{"compound": "orthorhombic BaSeS", "space_group": "Cmcm", "method": "vdW-DF3-opt1", "hole effective mass (harmonic mean over directions) [mₑ]": 0.556}
{"compound": "triclinic MgCu₂SiS₂TeSe", "space_group": "P1", "method": "EV93", "remark": "doubtful", "hole effective mass (harmonic mean over directions) [mₑ]": 0.678}
{"compound": "orthorhombic GaB₂P₃", "space_group": "Imm2", "method": "MS-PBEl", "hole effective mass (harmonic mean over directions) [mₑ]": 0.297}
{"compound": "Al4PAs3", "space_group": "Pmm2", "method": "HLE17", "remark": "doubtful", "hole effective mass (harmonic mean over directions) [mₑ]": 0.320}
{"compound": "monoclinic Ba₃Ca₃SeS₅", "space_group": "Cm", "method": "GGA-PBEsol", "hole effective mass (harmonic mean over directions) [mₑ]": 0.520, "isotropic shear modulus μ (Hill approximation) [GPa]": 29.98, "isotropic Young's modulus in the Voigt–Reuss–Hill (VRH) scheme [GPa]": 75.22, "highest zone-center phonon frequency of the computed cell [1/cm]": 237.0, "mixing enthalpy with respect to R-3m BaCaS₂ and R-3m BaCaSe₂ [meV atom⁻¹]": 3.833, "VRH Poisson's ratio": 0.254}
{"compound": "rhombohedral HgZn₃SeTe₃", "space_group": "R3m", "method": "r2SCAN+D3(BJ)-ATM", "hole effective mass (harmonic mean over directions) [mₑ]": 0.152}
{"compound": "monoclinic Ca₂Nb₂O₇ (calcium pyroniobate)", "space_group": "C2/m", "method": "SCAN+rVV10", "hole effective mass (harmonic mean over directions) [mₑ]": 1.839}
{"compound": "tetragonal GeSiS₄", "space_group": "I-4", "method": "GGA-PBEsol", "remark": "doubtful", "hole effective mass (harmonic mean over directions) [mₑ]": 1.104}